Computed values

GaAl5N6 (P3m1), neutral Al vacancy (site 1 of 5), 48-atom cell by r2SCAN+D4 → net spin moment of the cell 2.969 μB, largest spin moment on one atom 0.492 μB